Simulation summary

MgAgP (No. 129) | PET-OMAD-S (machine-learned potential) (remark: without LO-TO splitting) | highest-frequency Γ mode without LO–TO splitting: 325 cm-1
TiPtSi (No. 189) | DFT-PBEsol (remark: without LO-TO splitting) | highest-frequency Γ mode without LO–TO splitting: 410 cm-1
ordered ZrS<sub>1.5</sub>Se<sub>0.5</sub> (No. 164) | MACE-MPA-0+D3(BJ) (machine-learned potential) (remark: without LO-TO splitting) | highest-frequency Γ mode without LO–TO splitting: 311 cm-1
ordered Hg<sub>0.75</sub>Zn<sub>0.25</sub>Te (No. 38), at 2 GPa | DFT-PBEsol (remark: without LO-TO splitting) | highest-frequency Γ mode without LO–TO splitting: 177 cm-1
Cd3Hg2Te5 (Imm2) | Stillinger-Weber (force field) (remark: without LO-TO splitting) | highest-frequency Γ mode without LO–TO splitting: 200 cm-1
SrMnCuP2 (I-4m2) | DFT-HSE06 (remark: not the ground state; doubtful; without LO-TO splitting) | highest-frequency Γ mode without LO–TO splitting: 299 cm-1
SrLaRh<sub>2</sub>N<sub>2</sub> (No. 115) | DFT-HSE06 (remark: without LO-TO splitting) | highest-frequency Γ mode without LO–TO splitting: 786 cm-1
MnZn<sub>2</sub>CoSe<sub>4</sub> (No. 111) | DFT-PBEsol (remark: doubtful; without LO-TO splitting) | highest-frequency Γ mode without LO–TO splitting: 278 cm-1
MgSnGe<sub>2</sub>O<sub>6</sub> (No. 146) | rVV10 (remark: without LO-TO splitting) | highest-frequency Γ mode without LO–TO splitting: 591 cm-1
Cr<sub>2</sub>Fe (No. 63) | MACE-MPA-0 (machine-learned potential) (remark: without LO-TO splitting) | highest-frequency Γ mode without LO–TO splitting: 243 cm-1
NaZnP (No. 129) | DFT-PBEsol (remark: without LO-TO splitting) | highest-frequency Γ mode without LO–TO splitting: 296 cm-1
Ca<sub>2</sub>PdCu (No. 225) | DFT-PBEsol (remark: without LO-TO splitting) | highest-frequency Γ mode without LO–TO splitting: 216 cm-1
PtIn<sub>2</sub> (No. 225), +2.25% uniaxial strain along [110] | DFT-HSE06 (remark: without LO-TO splitting) | highest-frequency Γ mode without LO–TO splitting: 140 cm-1
Cd5SSe2Te2 (I4mm) | PET-OMAD-S (machine-learned potential) (remark: without LO-TO splitting) | highest-frequency Γ mode without LO–TO splitting: 240 cm-1
Al2In2PAs3 (C2/m), +3.6% biaxial strain in the (001) plane, other dimensions held | DFT-PBEsol (remark: without LO-TO splitting) | highest-frequency Γ mode without LO–TO splitting: 225 cm-1
Hf2Pb (I4/mmm) | DFT (LDA) (remark: without LO-TO splitting) | highest-frequency Γ mode without LO–TO splitting: 145 cm-1
YSc<sub>2</sub>AlN<sub>4</sub> (No. 166), -0.8% biaxial strain in the (10-10) plane | DFT-r2SCAN (remark: without LO-TO splitting) | highest-frequency Γ mode without LO–TO splitting: 694 cm-1
SnPSe (No. 71) | DFT-r2SCAN (remark: without LO-TO splitting) | highest-frequency Γ mode without LO–TO splitting: 741 cm-1
Pd<sub>2</sub>Ni<sub>3</sub>Sn<sub>2</sub> (No. 166) | MACE-MPA-0 (machine-learned potential) (remark: without LO-TO splitting) | highest-frequency Γ mode without LO–TO splitting: 207 cm-1
Cd<sub>4</sub>ZnSe<sub>2</sub>Te<sub>3</sub> (No. 160) | PET-OMat-S (machine-learned potential) (remark: without LO-TO splitting) | highest-frequency Γ mode without LO–TO splitting: 182 cm-1
chalcopyrite CdSiAs<sub>2</sub>, +3% shear strain between [110] and [001] | DFT-r2SCAN (remark: without LO-TO splitting) | highest-frequency Γ mode without LO–TO splitting: 387 cm-1
TiMo2Sb (Ama2) | PET-OMat-S (machine-learned potential) (remark: without LO-TO splitting) | highest-frequency Γ mode without LO–TO splitting: 276 cm-1
NbCoGa<sub>2</sub> (No. 123), -1% uniaxial strain along [100] | DFT-PBEsol (remark: without LO-TO splitting) | highest-frequency Γ mode without LO–TO splitting: 255 cm-1
hexagonal Mn<sub>3</sub>Ge (No. 194), -0.75% uniaxial strain along [0001] | MACE-MPA-0 (machine-learned potential) (remark: without LO-TO splitting) | highest-frequency Γ mode without LO–TO splitting: 225 cm-1